DFT results

zavaritskite (bismuth oxyfluoride), gap: HSE06, wavelength: 589, thickness: 500 by an independent-particle absorption spectrum with spin-orbit coupling (r2SCAN, with HSE06's shift) → calculated absorption onset relative to the band gap with spin–orbit coupling 0.53 eV, index of refraction at λ = 589 nm with spin–orbit interaction 2.24, birefringence Δn at 589 nm including spin-orbit coupling 0.135
AuBiO2 [P2_1/m], gap: HSE06, wavelength: 633, thickness: 500 by an independent-particle absorption spectrum with spin-orbit coupling (r2SCAN, with HSE06's shift) → calculated absorption onset relative to the band gap with spin–orbit coupling 0.64 eV, index of refraction at λ = 633 nm with spin–orbit interaction 2.90, birefringence Δn at 633 nm including spin-orbit coupling 0.432